compound & symmetry & method & result \\
\hline
monoclinic PaCa$_2$K$_3$S$_6$ & No. 12 & r2SCAN+rVV10 shifted to the HSE06 gap & refractive index along c* at a wavelength of 589 nm 2.11; n$_b$(589 nm) 2.19; index of refraction along a at a wavelength of 589 nm 2.19 \\
trigonal NpFeTlO$_6$ & No. 163 & r2SCAN shifted to the HSE06 gap & refractive index for 589 nm light polarised normal to the c axis 2.65; n$_c$(589 nm) 2.42 \\
KEuP4O12 & P21/c & r2SCAN shifted to the HSE06 gap & index of refraction at 589 nm along a principal axis tilted 61° from a 1.57; refractive index at 25° from [001] at a wavelength of 589 nm 1.59; n$_b$(589 nm) 1.59 \\
orthorhombic ZnMgBaS$_3$ & No. 63 & r2SCAN shifted to the HSE06 gap & index of refraction along a at a wavelength of 589 nm 2.34; n$_b$(589 nm) 2.33; n$_c$(589 nm) 2.33 \\